Simulation summary

Calculations on Ba2Pd6GeAs [R-3m] with PBEsol yield a density of states within about 0.2 eV of the Fermi level of 0.413 states/eV per atom, a shear modulus (Hill average) of 26.09 GPa, a Young's modulus (Hill average) of 71.86 GPa, an elastic constant C11 of 147.6 GPa, an elastic constant C12 of 74.40 GPa and an elastic constant C13 of 76.19 GPa. Calculations on Pb_In (10-fold site) in NiIn5 [I4/mcm] (1/20 substitution) with PET-MAD-S 1.6 (machine-learned potential) yield a substitution energy of 0.62 eV. Calculations on Sr3Al2Ge4 [C2/m] with vdW-DF-cx (remark: doubtful: it includes the strain energy of another functional's geometry) yield a formation energy of -0.63 eV per atom. With r²SCAN, we obtain for a Bi substitutional on Al in trigonal AgAlS2 (silver aluminum sulfide) [P3m1] (on 1 of 9 sublattice sites) a lattice constant a of 3.588 Å, a lattice constant c of 6.829 Å, a mean distance from the doped site to its 6 nearest neighbours of 2.734 Å and a change in volume per atom of 3.726 %. With HSEsol, we obtain for the (1 0 0) surface of Mg2HgZnSe4 [I-42m] (14.8 Å thick) a calculated band gap of 2.11 eV. With HSE06+D3, we obtain for a sheet of Sb2S2Te [R-3m] (3 layers thick) a mean distance to the nearest neighbour of 2.755 Å, a height between the outermost atoms of 26.45 Å and a mean spacing of the layers of 9.791 Å. With HSE06, we obtain for CuAg3Ga2Al2Te8 [C2] a volume of 29.9 Å³ per atom. Calculations on a sheet of HfSTe [P2/m] (4 layers thick) with r2SCAN+D3(BJ) yield a mean distance to the nearest neighbour of 2.652 Å, a height between the outermost atoms of 23.27 Å and a mean spacing of the layers of 6.505 Å.